Simulation summary

We ran PBEsol on a neutral missing silicon atom (site 1 of 2) in SnGe11Si2 [Cm] (supercell of 42 atoms) (remark: doubtful: the moment doesn't fit the electron count, so bands are partly filled on this k-mesh) and found that its cell spin magnetic moment is 0.601 Bohr magnetons and its maximum local spin moment is 0.066 Bohr magnetons.

We ran PBEsol on a neutral titanium-on-hafnium antisite (site 1 of 2) in TiZrHf4N6 [P3] (supercell of 36 atoms) and found that its density of states N(E) averaged over approximately EF ± 0.4 eV is 0.291 states/eV per atom.

When MoWTaP3 [R3] is calculated with rMS-RPBEl, the density of states N(E) averaged over approximately EF ± 0.4 eV is 0.443 states/eV per atom.

When the (11-20) Na2K3RbAs2 surface [P3m1] (5.3 Å thick layer) is calculated with HSE06, the surface formation energy is 0.22 J/m2.

When Zr substituting for Sc in Sc2HfIn [P4/mmm] (1 in 16) is calculated with GAM, the density of states N(E) averaged over approximately EF ± 0.4 eV is 0.991 states/eV per atom.

When a neutral gold interstitial in AuAgK4P2 [C2/m] (32-atom simulation cell, with respect to the elemental phases) is calculated with PBEsol (remark: doubtful), the formation energy is 1.39 eV.

When a neutral missing magnesium atom (site 2 of 2) in TiMg7H16 [Fm-3m] (supercell of 24 atoms) is calculated with rMS-RPBEl (remark: doubtful), the near-EF spin polarization is 50.48 %.

We ran mBEEF on a neutral missing sulfur atom in Na2SO3 (sodium sulfite) [P-3] (supercell of 36 atoms) and found that its cell spin magnetic moment is 4 Bohr magnetons and its maximum local spin moment is 1.113 Bohr magnetons.

When BaSiTe3 [P-1] is calculated with PBEsol, the volume is 34.8 Å³ per atom.

We ran SG4 on VNbZrGe6 [P2] and found that its E_form is -0.51 eV per atom.

When the (110) surface of CuBiSF2 [Cmcm] (11.0 Å film) is calculated with AM05, the calculated Eg is 2.26 eV.

When CaAuInGa [Cmc21] is calculated with PBEsol, the E_form is -0.60 eV per atom.

When P substituting for C in SrHfB2C2 [P-3m1] (1 in 8) is calculated with r²SCAN, the substitutional energy is 0.79 eV.

When Cu8Sb [I4/mmm] is calculated with r²SCAN, the density of states N(E) averaged over approximately EF ± 0.2 eV is 0.326 states/eV per atom.

We ran PBEsol+DMFT on hafnium replacing niobium in Nb4N5 [I4/m] (with 25% hafnium) and found that its maximum long-time d-shell magnetic moment in the paramagnetic phase is 0.095 Bohr magnetons and its instantaneous d-shell moment (maximum over sites) is 1.557 Bohr magnetons.

When tin replacing gallium (next to 6 Cr, 4 Ga and 4 Mn) in Ga2MnCr3 [P4mm] (1 of 8 replaced) is calculated with r2SCAN+rVV10, the density of states N(E) averaged over approximately EF ± 0.4 eV is 0.733 states/eV per atom.

We ran PBEsol on the (11-20) Au2Sr2PAs surface [P-6m2] (8.8 Å thick layer) and found that its surface formation energy is 0.87 J/m2.

We ran HSE12s on a neutral missing calcium atom in CuPdLaCa [F-43m] (supercell of 32 atoms) and found that its density of states N(E) averaged over approximately EF ± 0.4 eV is 0.580 states/eV per atom.

We ran r2SCAN+D3(BJ)-ATM on strontium replacing lanthanum in BiLaNa2Te4 [P2/m] (1 of 4 replaced) and found that its substitutional energy is 1.62 eV.

We ran r²SCAN on Al8AgY2 [Cmmm] and found that its a-axis lattice constant is 6.104 angstrom, its b is 6.113 angstrom and its unit-cell parameter c is 11.20 angstrom.

We ran PBEsol on BiSnBa2O6 [Fm-3m] and found that its volume is 15.3 Å³ per atom.

We ran OFR2 on La3Te4 [I-43d] and found that its density of states N(E) averaged over approximately EF ± 0.4 eV is 0.851 states/eV per atom.

We ran r²SCAN on ZnHg2CdS4 [R3m] and found that its a-axis lattice constant is 4.078 angstrom and its unit-cell parameter c is 40.39 angstrom.

When the (100) surface of BaMgAg [I4/mmm] (11.8 Å film) is calculated with r²SCAN, the density of states N(E) averaged over approximately EF ± 0.2 eV is 0.695 states/eV per atom.